Simulation summary

When a C atom (in a molecule with no bond to the surface; bonded to 3 C and Ru; one of 2 alike) of intact adsorbed Ru(EtCp)2 on amorphous InGaZnO4 surface with OH at an areal density of 6.9 nm⁻² (adsorbed at a surface density of 0.86 × 10¹⁴ per cm²) is calculated with r2SCAN on r2SCAN+rVV10 geometries (remark: one small patch, and a learned potential made the glass; the surface is metastable, as it has a lower form), the Bader charge of C (ground state) is -0.10 e, the Bader charge of C (with the core hole, counting its charge) is -1.20 e, the adsorbate's gain of Bader electrons with the core hole (which overstates the charge transfer) is 0.08 and the range of the initial-state C 1s shifts over the like atoms (highest less lowest) is 0.15 eV.

We ran r2SCAN-D4//ωB97X-D3(BJ) on the ionizing collision of an electron with a free ZrI2 molecule producing ZrI + I⁺ + 2e (remark: not checked against measurements; includes a large, rough spin-orbit shift; a ground state's spin is unsure) and found that its thermochemical threshold energy at 0 K is 14.19 eV.

When gaseous AlC6H16NO in the saturated vapor over solid Al2(C4H10NO)2(Me)4 (C4H10NO has SMILES CNCCC[O-]) (P21/c phase, molecular solid, 2 formula units in each primitive cell) is calculated with PBE0-D4//rev-vdW-DF2 (remark: the same calculation in rev-vdW-DF2 missed its lab check on differences between like compounds; melting and decomposition are ignored; this method overstates metal-organics' vapor pressures, on average over tenfold), the mole fraction (at the temperature where the vapor pressure is 1 Torr) is 0.36.

We ran r2SCAN+rVV10 on Sn/1T-ZrS2 monolayer with one upper-face S monovacancy (one Sn atom, no substrate) (at the saddle point for penetration through the sheet) and found that its deformation energy of the sheet is 3.50 eV.

We ran RPBE//rev-vdW-DF2 on cyclo[CCHCHCHCHCH]* + * → cyclo[CCCHCHCHCH]* + H* over Ir(111) and found that its activation barrier from the adsorbed reactant is 0.51 eV.

When an O atom (bonded to 3 In and 1 Zn at 1.91 to 2.25 Å) in a-InGaZnO (In:Ga:Zn = 1:1:2) (quenched sample no. 5, free of defects) is calculated with r2SCAN with semicore states (remark: such values missed their lab check; a learned potential made the glass), the quadrupole coupling C_Q of ¹⁷O is -0.81 MHz.

When the Σ11 (441)/(-2-25)[1-10] asymmetric tilt grain boundary in CsCl-type IrAl is calculated with DFT-PBEsol (remark: not checked against measurements), the work of separation is 3.49 J/m².

When tetragonal (P42/nmc) HfO2 with Al on 6.25% of the cation sites, Sc on 6.25% of the cation sites and compensating vacancies on 3.12% of the O sites (stress-free, one quasi-random Hf28Al2Sc2O62 cell) is calculated with r2SCAN+rVV10 (remark: the tetragonal cell is distorted, and is tetragonal only on average), the mean Born effective charge of Al is 3.09 e, the mean Born effective charge of Hf is 5.16 e, the mean Born effective charge of Sc is 3.90 e and the mean Born effective charge of O is -2.56 e.

When the reaction NHN* → N2* + H* on Ru(10-11) is calculated with harmonic transition-state theory on r2SCAN+rVV10//rev-vdW-DF2 (remark: the same calculation in rev-vdW-DF2 missed its lab check on barriers), the log10 of the forward rate constant in s⁻¹ (200 °C) is 5.8, the log10 of the forward rate constant in s⁻¹ (300 °C) is 7.1, the log10 of the forward rate constant in s⁻¹ (400 °C) is 8.1 and the log10 of the backward rate constant in s⁻¹ (300 °C, per site at unit coverages) is 2.4.

When ZrCl4 adsorbed on α-quartz SiO2(0001) with 9.7 geminal silanols per nm² (coverage 0.70 per nm², intact) is calculated with r2SCAN+rVV10, the shortest bond from adsorbate Zr to surface O is 2.33 Å, the shortest hydrogen bond (O-H···Cl, from the surface's H to the acceptor) is 2.41 Å and the largest change in Zr-Cl bond length on adsorption is 0.134 Å.

When SrAg5 [P6/mmm] ((0001) top surface, current along [11-20], single crystal with fully diffuse surfaces) is calculated with r2SCAN + a Boltzmann size-effect model (remark: not checked against measurements; its bulk resistivity comes from a calculation that missed its lab check), the thin-film resistivity at 295 K (5 nm thick) is 21.8 μΩ cm, the thin-film resistivity at 295 K (10 nm thick) is 16.5 μΩ cm and the thin-film resistivity at 295 K (20 nm thick) is 13.4 μΩ cm.

When an In atom (neighbours O at 2.08, 2.15, 2.18, 2.22, 2.31 and 2.37 Å; nearest metal Zn at 3.01 Å; 2.67 Å from the defect) at interstitial H (charge 0; as H on metal; nearest metals Zn at 1.7 Å, In at 2.7 Å, In at 2.9 Å, Zn at 2.9 Å and In at 3.5 Å) in a-InGaZnO (In:Ga:Zn = 5:1:3) is calculated with DFT (r2SCAN) (remark: a learned potential made the glass; the structure isn't a minimum in HSE06; this form is never the stable one in HSE06), the net s spin on the atom (in its PAW sphere) is -0.003 electrons, the net p spin on the atom (in its PAW sphere) is -0.003 electrons and the net d spin on the atom (in its PAW sphere) is 0.000 electrons.

When a substitutional P impurity at the Al site (P_Al) in corundum (aluminum(III) oxide) (total magnetic moment 1 μB for q = -1 and 0 μB for q = -2) is calculated with DD-r2SCAN, the mass-weighted displacement ΔQ between the charge states (-1/-2) is 3.75 amu^½ Å and the largest displacement of an atom between the charge states (-1/-2) is 0.53 Å.

When the elementary step Al(CH3CH(CH2)CH3)2(Me-amd)* → Al(CH3CH(CH2)CH3)2* + Me-amd* on the mixed Al/Sc termination of Al3Sc(111) (Me-amd: N,N'-dimethylacetamidinate) is calculated with rev-vdW-DF2, the Al-N distance in the transition state (breaking bond) is 2.89 Å, the magnitude of the transition state's imaginary frequency (rigid slab) is 72 cm-1, the net Bader charge on the adsorbate in the transition state is -0.96 e and the zero-point correction to the forward barrier is -0.04 eV.

When the initial uptake of BCl3 with no inhibitor on bare Si(100), with buckled dimers (p(2×2)) versus methylated amorphous SiO2 (a model of SiOCH), with 2.8 Si-CH3 and 1.4 OH per nm² (precursor supplied at 10 Pa) is calculated with transition-state theory on rev-vdW-DF2//r2SCAN+rVV10 (no better than guessing on published processes) (remark: this method missed its lab check on sticking probabilities; first steps on ideal surfaces, not a film's selectivity; one patch of a glass that a learned potential made; the limits are for a further step that takes 1 s or no time; the slab may have a lower form; this approach missed its lab check on selectivity; uptake on bare Si may be too high), the lower limit of log10 of the uptake rate on bare Si over that on SiOCH (500 °C) is 2.3, the lower limit of log10 of the uptake rate on bare Si over that on SiOCH (600 °C) is 0.6, the upper limit of log10 of the uptake rate on bare Si over that on SiOCH (500 °C) is 5.0 and the upper limit of log10 of the uptake rate on bare Si over that on SiOCH (600 °C) is 4.8.

We ran r2SCAN+rVV10 on the reaction O-[C5H13O2Si]* + MoCl5 → O-MoCl4* + [C5H13O2Si]Cl at a full inhibitor layer of trimethoxy(propyl)silane (bound by Si(nPr)(OMe)3 + H* → SiC5H13O2* + CH4O; 2.0 per nm²) on a-TiO2 slab with 4.1 surface OH per nm² (cell footprint 1.46 nm²) (remark: not checked against measurements; one patch of a glass that a learned potential made) and found that its reaction energy (from the separated reactants to the adsorbed products) is -1.19 eV and its reaction energy (from the separated reactants to the separated products) is -0.52 eV.